formula & system & functional & remark & log10 r (r in s⁻¹ per free site) from the gas phase at 1 Torr, 150 °C & log10 r (r in s⁻¹ per free site) from the gas phase at 1 Torr, 250 °C & log10 r (r in s⁻¹ per free site) from the gas phase at 1 Torr, 350 °C \\
\hline
amorphous Al2O3 with 7.2 F per nm² & ligand transfer F* + SiBr4 → Br* + SiFBr3, which hands Br to a top Al atom (originally bonded to 2 O and 2 F), 1.11 nm² cell & transition-state theory on RPBE//r2SCAN+rVV10 & r2SCAN+rVV10 missed its lab check on barriers; one patch of a glass that a learned potential made; the surface is metastable, as it has a lower form & -11.4 & -9.1 & -7.6 \\